| Crystal | Space group | Method | E_f [eV/atom] | experiment |
|---|---|---|---|---|
| orthorhombic ErBiO3 | No. 62 | HSE | -2.40 | - |
| cubic LiNpRh2 | No. 225 | r²SCAN | -0.52 | - |
| rhombohedral Li7SbO6 | No. 146 | r2SCANh | -2.01 | - |
| tetragonal Zr4RhAg | No. 123 | r²SCAN | -0.35 | - |
| hexagonal Fe3InSi2 | No. 191 | r²SCAN | -0.10 | - |
| Al4V2O9 | P-3c1 | r2SCAN+rVV10 | -3.10 | - |
| α-Mg2V2O7 | P21/c | HSE | -2.64 | Mg2V2O7 (phase not stated): formation enthalpy = -2842.2 kJ/mol (298 K) |
| cubic ordered CdSe0.875S0.125 | No. 216 | HSE | -0.76 | - |
| tetragonal CuIn3Sb2Te2 | No. 115 | HSE | -0.32 | - |
| ThFe2Ge2 | I4/mmm | r²SCAN | -0.42 | - |
| Er2GaTe | C2/m | r²SCAN | -0.93 | - |
| monoclinic Tb2Fe14Ga3C2 | No. 12 | r²SCAN | -0.11 | - |
| Ga2SiTe | I-42d | r2SCANh | -0.22 | - |
| orthorhombic BaNdGaO4 | No. 19 | r2SCAN+rVV10 | -3.03 | - |
| monoclinic YAgGa | No. 12 | r²SCAN | -0.54 | - |
| Ru5CuAl6 | Immm | r²SCAN | -0.71 | - |
| clinoenstatite (magnesium metasilicate) | - | r²SCAN | -3.07 | formation enthalpy = -1545 kJ/mol (clinoenstatite, 298.15 K) |
| wurtzite-stannite copper cadmium germanium sulfide | No. 31 | r2SCAN+D4 | -0.53 | - |
| SrAg2Ga | Pnma | r²SCAN | -0.30 | - |
| tetragonal Ba5SbI4 | No. 87 | r2SCAN+rVV10 | -1.63 | - |
| hexagonal LuPdAl | No. 189 | r²SCAN | -0.90 | - |
| monoclinic nitrogen oxychloride (NOCl) | No. 14 | rev-vdW-DF2 | -0.11 | - |
| monoclinic CaLa4Mo2O12 | No. 12 | r2SCAN+U | -3.17 | - |
| rhombohedral Fe6CoSi | No. 166 | r²SCAN | -0.16 | - |